periclase (magnesium oxide), Nb at the Mg position (Nb_Mg), +3 charge state, 1 × 10²⁰ defects per cm³, excluding phonon scattering by free carriers | HSE06 (partly with r²SCAN force constants) + T-matrix and Boltzmann transport (remark: the same calculation in r2SCAN missed its lab check on dopants that give free carriers; the defect's scattering is probably a little low) | lattice thermal conductivity at 200 K 54.4 W/(m K) | lattice thermal conductivity at 400 K 29.3 W/(m K) | lattice thermal conductivity at 600 K 20.0 W/(m K)